| compound | symmetry | system | functional | remark | E_surf [J m-2] | experiment |
|---|---|---|---|---|---|---|
| Na₂LiRh₃O₆ (010) surface | C2/m | 4.7 Å film | PBE | - | 1.6 | - |
| fluorite-type PtSn2 | Fm-3m | (111) surface, 14.9 Å film | PBEsol | - | 0.7 | - |
| c-BN (110) surface | - | 9.0 Å film | LDA | - | 3.5 | - |
| rock-salt TiN | Fm-3m | (001) surface, 10.6 Å film | PW91 | doubtful: it includes the strain energy of another functional's geometry | 1.3 | - |
| hexagonal WSi₂ (0001) surface | P6₂22 | 4.4 Å film | PET-OMat-S (machine-learned potential) | - | 1.9 | - |
| AlN | F-43m | (110) surface, 6.2 Å film | r2SCAN+D3(BJ) | doubtful: it includes the strain energy of another functional's geometry | 2.8 | - |
| Ta₂As₃P (010) surface | Cm | 8.3 Å film | MACE-MPA-0+D3(BJ) (machine-learned potential) | - | 2.2 | - |
| Co2GeSi | P21 | (100) surface, 9.0 Å film | PET-OMat-S (machine-learned potential) | - | 1.4 | - |
| NiSn (110) surface | Pnma | 9.6 Å film | SevenNet-l3i5 (machine-learned potential) | - | 1.0 | - |
| Al₂AsSb (010) surface | Cm | 7.9 Å film | PBEsol | - | 0.7 | - |
| RhMnS₄ (010) surface | P2₁/c | 8.2 Å film | vdW-DF-C09 | doubtful: it includes the strain energy of another functional's geometry | 1.6 | - |
| hcp Pb | P63/mmc | (10-10) surface, 17.9 Å film | PBEsol | - | 0.4 | Pb (Fm-3m): mean surface energy 0.62 J/m² (high temperature, near melting point) |
| SiGeO₄ (110) surface | I4₁md | 6.5 Å film | PBE | doubtful: it includes the strain energy of another functional's geometry | 0.8 | - |
| Al₅P₂As₃ (112̄0) surface | R3m | 4.0 Å film | r2SCAN | - | 0.7 | - |
| monoclinic Bi₂O₃ (010) surface | - | 8.1 Å film | LDA | doubtful: it includes the strain energy of another functional's geometry | 0.7 | - |
| In2Al3P3As2 | R3m | (11-20) surface, 6.1 Å film | PET-MAD-S 1.6 (machine-learned potential) | - | 0.8 | - |
| Ga₃PAs₂ (100) surface | I4̄m2 | 4.0 Å film | MACE-MPA-0 (machine-learned potential) | - | 0.6 | - |
| Ca₂SbBr (112̄0) surface | P6̄m2 | 5.3 Å film | AM05 | - | 0.3 | - |
| GeBiTe₂ (112̄0) surface | R3̄m | 4.1 Å film | PBEsol | - | 0.3 | - |
| Ba₂AgAuBi₂ (112̄0) surface | P6̄m2 | 5.0 Å film | PBE | - | 0.5 | - |
| MnP-type NiGe (100) surface | - | 5.3 Å film | PBEsol | - | 1.8 | - |
| TaNbO₅ (010) surface | P2₁/m | 5.7 Å film | PBE | doubtful: it includes the strain energy of another functional's geometry | 0.6 | - |
| Na₂MgPb (101̄0) surface | P6₃/mmc | 13.4 Å film | SevenNet-l3i5+D3(BJ) (machine-learned potential) | - | 0.6 | - |
| TiIrSi₂ (100) surface | Pmn2₁ | 5.9 Å film | PET-OMat-S (machine-learned potential) | - | 1.3 | - |
| In₂GaAl₂As₅ (112̄0) surface | R3m | 4.1 Å film | AM05 | doubtful: it includes the strain energy of another functional's geometry | 0.5 | - |
| Au₂Cu (0001) surface | P3̄m1 | 19.8 Å film | LDA | doubtful: it includes the strain energy of another functional's geometry | 1.0 | - |
| IrInBi | F-43m | (110) surface, 11.4 Å film | LDA | - | 1.0 | - |
| LiBeP (100) surface | P4/nmm | 5.4 Å film | PBE+D3(BJ) | doubtful: it includes the strain energy of another functional's geometry | 1.2 | - |
| IrO2 | P42/mnm | (100) surface, 9.1 Å film | SevenNet-0 (machine-learned potential) | - | 1.1 | - |
| TiVO4 | Cmmm | (010) surface, 9.9 Å film | PBEsol | doubtful: it includes the strain energy of another functional's geometry | 0.6 | - |
| In3Al2NAs4 | R3m | (010) surface, 8.1 Å film | MS2 | doubtful: it includes the strain energy of another functional's geometry | 0.5 | - |
| Y₂Sc₃N₅ (100) surface | C2/m | 14.3 Å film | LDA | doubtful: it includes the strain energy of another functional's geometry | 3.2 | - |